Calculations on NH2 adsorbed on a bare CoSi2(111) slab with a Si-Co-Si surface trilayer (coverage 0.91 per nm², intact) with RPBE (remark: not checked against measurements) yield an adsorption energy, defined as E(adsorbate/surface) − E(surface) − E(free adsorbate) of -3.05 eV.
With r2SCAN+rVV10, we obtain for acetic acid adsorbed on bare α-quartz SiO2(0001), closed by siloxane bridges (coverage 0.70 per nm², intact) (remark: not checked against measurements) an adsorption energy, defined as E(adsorbate/surface) − E(surface) − E(free adsorbate) of -0.37 eV.
With rev-vdW-DF2, we obtain for CoCp2 adsorbed on TiN(111), with a full layer of O in the places of the next N, and H on one O in three (coverage 1.08 per nm², intact) (remark: not checked against measurements; an idealized termination) an adsorption energy, defined as E(adsorbate/surface) − E(surface) − E(free adsorbate) of -0.88 eV.
With vdW-DF2, we obtain for SiMe3F adsorbed on bare Rh(111) (coverage 1.01 per nm², intact) (remark: the same calculation in r2SCAN+rVV10 missed its lab check) an adsorption energy, defined as E(adsorbate/surface) − E(surface) − E(free adsorbate) of -0.42 eV.
Calculations on PMe3 adsorbed on hydroxylated α-Al2O3(0001), with 15.3 bridging OH per nm² (coverage 0.73 per nm², intact) with rev-vdW-DF2//r2SCAN+rVV10 (remark: not checked against measurements) yield an adsorption energy, defined as E(adsorbate/surface) − E(surface) − E(free adsorbate) of -0.57 eV.
With r2SCAN+rVV10//rev-vdW-DF2, we obtain for CH3I on Si-terminated tetragonal WSi2(112) (remark: the same calculation in rev-vdW-DF2 missed its lab check) an energy of adsorption (negative = exothermic) of -0.60 eV and a ΔE_f (vs. CH4(g), HI(g), H2(g)) of 0.13 eV.
Calculations on dicobalt hexacarbonyl tert-butylacetylene adsorbed on hydroxylated monoclinic HfO2(-111), with 2.3 terminal OH and 2.3 bridging OH per nm² (coverage 0.76 per nm², intact) with RPBE-D3//r2SCAN+rVV10 (remark: not checked against measurements) yield an adsorption energy, defined as E(adsorbate/surface) − E(surface) − E(free adsorbate) of -0.72 eV.
Calculations on AlMe2Cl adsorbed on a free monolayer of MoS2, with one top S in 16 missing (coverage 0.72 per nm², intact) with rev-vdW-DF2//r2SCAN+rVV10 (remark: not checked against measurements; counts from the monomer, though the vapour can be largely dimers) yield an adsorption energy, defined as E(adsorbate/surface) − E(surface) − E(free adsorbate) of -0.65 eV.
Calculations on Al/Co-terminated CoAl(110) with adsorbed AlH3 with r2SCAN+rVV10//rev-vdW-DF2 (remark: the same calculation in rev-vdW-DF2 missed its lab check; the slab's lower magnetic state isn't used) yield an energy of adsorption (negative = exothermic) of -4.16 eV and a ΔE_form with Al(s) and H2(g) as reference states of -2.61 eV.
Calculations on Hf(MeCp)2Me(OMe) adsorbed on β-Si3N4(0001) with 6.0 NH2 and 6.0 NH per nm² (coverage 0.67 per nm², intact) with rev-vdW-DF2//r2SCAN+rVV10 (remark: not checked against measurements) yield an adsorption energy, defined as E(adsorbate/surface) − E(surface) − E(free adsorbate) of -0.67 eV.
With vdW-DF2, we obtain for AlCl3 on the bare aluminum (111) surface (coverage 0.91 per nm², intact) (remark: the same calculation in r2SCAN+rVV10 missed its lab check; counts from the monomer, though the vapour can be largely dimers) an adsorption energy, defined as E(adsorbate/surface) − E(surface) − E(free adsorbate) of -0.98 eV.
Calculations on HF adsorbed on F-terminated Si(111), with one F on each top Si atom (coverage 0.87 per nm², intact) with r2SCAN+rVV10 (remark: not checked against measurements; an idealized termination) yield an adsorption energy, defined as E(adsorbate/surface) − E(surface) − E(free adsorbate) of -0.17 eV.
Calculations on CH4 adsorbed on Ni/Si-terminated NiSi(111) with r2SCAN+rVV10//rev-vdW-DF2 (remark: the same calculation in rev-vdW-DF2 missed its lab check) yield an energy of adsorption (negative = exothermic) of -0.16 eV.
With rev-vdW-DF2, we obtain for MoCl5 on O-precovered Mo(110) (6.2 O/nm²) (1.12 nm² cell) (remark: this method missed its lab check on clean surfaces; the layer rearranges into a higher form than its reference, and a lower one may exist; it may split as it lands) an energy of adsorption (negative = exothermic) of -5.29 eV.
Calculations on IrCl3 adsorbed on Si-terminated IrSi(011) (axes b < a < c) with rev-vdW-DF2 (remark: this method missed its lab check; a bond is so stretched that an adsorbate may be little more than its pieces; some starts fell apart, so it may be short-lived) yield an energy of adsorption (negative = exothermic) of -4.75 eV and an E_form (ref. Ir(s), HCl(g), H2(g)) of -1.44 eV.
With r2SCAN+rVV10//rev-vdW-DF2, we obtain for AlH(CH3)2 adsorbed on Al-terminated θ-CuAl2(001) precovered with 21.9 Cu per nm² (1.46 nm² cell) (remark: the same calculation in rev-vdW-DF2 missed its lab check on clean surfaces; the surface itself rearranges; the layer rearranges into a lower form than its reference; it may split as it lands; the layer has a lower arrangement that the search missed; the layer is metastable) an energy of adsorption (negative = exothermic) of -3.01 eV and a coverage-induced change in adsorption energy from the clean surface (positive if weaker) of -1.30 eV.
Calculations on EtOH adsorbed on bare β-Ga2O3(010) (coverage 0.73 per nm², intact) with rev-vdW-DF2//r2SCAN+rVV10 (remark: the surface is metastable, as it has a lower form) yield an adsorption energy, defined as E(adsorbate/surface) − E(surface) − E(free adsorbate) of -1.76 eV.
With RPBE-D3//r2SCAN+rVV10, we obtain for atomic Cl adsorbed on fluorinated bixbyite In2O3(111), with 3.4 bridging F per nm² (coverage 0.56 per nm²) (remark: not checked against measurements; the gap nearly closes, so it's sensitive to the cell and method) an adsorption energy, defined as E(adsorbate/surface) − E(surface) − E(free adsorbate) of -1.17 eV and a binding energy relative to ½ Cl2 (negative = more stable than ½ Cl2) of 0.12 eV.
Calculations on InMe3 adsorbed on bare monoclinic ZrO2(-111) (coverage 0.75 per nm², intact) with r2SCAN+rVV10 (remark: not checked against measurements) yield an adsorption energy, defined as E(adsorbate/surface) − E(surface) − E(free adsorbate) of -1.51 eV.
Calculations on C2H4 adsorbed on Si-terminated C54-TiSi2(111) with optB88-vdW//rev-vdW-DF2 (remark: the same calculation in rev-vdW-DF2 missed its lab check) yield an energy of adsorption (negative = exothermic) of -0.77 eV and a formation energy w.r.t. CH4(g) + H2(g) of 1.54 eV.
Calculations on H2S adsorbed on GaAs(100)-(2×2), ending in As-S pairs (coverage 0.78 per nm², intact) with r2SCAN+rVV10 (remark: not checked against measurements) yield an adsorption energy, defined as E(adsorbate/surface) − E(surface) − E(free adsorbate) of -0.38 eV.
Calculations on AlH2F adsorbed on Al/Rh-terminated RhAl(110) with rev-vdW-DF2 (remark: this method missed its lab check) yield an energy of adsorption (negative = exothermic) of -3.07 eV and an E_form (ref. Al(s), HF(g), H2(g)) of -3.51 eV.
Calculations on Al(N(CH3)2)2Cl adsorbed on Al-terminated Al3Ta(110) with rev-vdW-DF2 (remark: this method missed its lab check) yield an energy of adsorption (negative = exothermic) of -3.11 eV and a ΔE_form, energy zero set by solid Al and CH4, NH3, HCl and H2 gases of -0.93 eV.
Calculations on SiMe3(NMe2) adsorbed on a free monolayer of h-BN (coverage 0.74 per nm², intact) with ωB97M-V//r2SCAN+rVV10 (remark: not checked against measurements) yield an adsorption energy, defined as E(adsorbate/surface) − E(surface) − E(free adsorbate) of -0.60 eV.
With rev-vdW-DF2, we obtain for Hf(NEtMe)4 adsorbed on bare Co(0001) (coverage 0.68 per nm², intact) (remark: the same calculation in r2SCAN+rVV10 missed its lab check) an adsorption energy, defined as E(adsorbate/surface) − E(surface) − E(free adsorbate) of -2.11 eV.
Calculations on SiH2(NEt2)2 adsorbed on bare Ru(0001) (coverage 0.63 per nm², intact) with rev-vdW-DF2 (remark: the same calculation in r2SCAN+rVV10 missed its lab check; at best metastable, as a reacted form is lower in r2SCAN+rVV10) yield an adsorption energy, defined as E(adsorbate/surface) − E(surface) − E(free adsorbate) of -1.25 eV.
With r2SCAN+rVV10//rev-vdW-DF2, we obtain for CH2NH adsorbed on Si-terminated tetragonal MoSi2(112) (remark: the same calculation in rev-vdW-DF2 missed its lab check) an energy of adsorption (negative = exothermic) of -1.97 eV and a ΔE_f (vs. CH4(g), NH3(g), H2(g)) of 0.71 eV.
With rev-vdW-DF2, we obtain for Al(CH3)BrCl(ads) on Al3Ti(110) with Al termination (remark: this method missed its lab check) an energy of adsorption (negative = exothermic) of -1.82 eV and a ΔE_form, energy zero set by solid Al and HBr, CH4, HCl and H2 gases of -3.34 eV.
With RPBE-D3//r2SCAN+rVV10, we obtain for trimethylaluminum (TMA) adsorbed on clean AlN(10-10) (coverage 1.08 per nm², intact) (remark: not checked against measurements; counts from the monomer, though the vapour can be largely dimers; at best metastable, as a reacted form is lower in r2SCAN+rVV10) an adsorption energy, defined as E(adsorbate/surface) − E(surface) − E(free adsorbate) of -2.70 eV.
With rev-vdW-DF2, we obtain for HCHO adsorbed on Al/Ir-terminated IrAl(110) (remark: this method missed its lab check) an energy of adsorption (negative = exothermic) of -1.36 eV and a ΔE_f (vs. CH4(g), H2O(g), H2(g)) of 0.97 eV.
With RPBE, we obtain for N2H4 on p(2×1)-O/W(110), 0.5 ML O in threefold hollows (coverage 0.88 per nm², intact) (remark: not checked against measurements) an adsorption energy, defined as E(adsorbate/surface) − E(surface) − E(free adsorbate) of -0.61 eV.
Calculations on Hf(NMe2)4 adsorbed on bare GaN(10-10) (coverage 0.55 per nm², intact) with HSE06-D3//r2SCAN+rVV10 (remark: not checked against measurements) yield an adsorption energy, defined as E(adsorbate/surface) − E(surface) − E(free adsorbate) of -4.99 eV.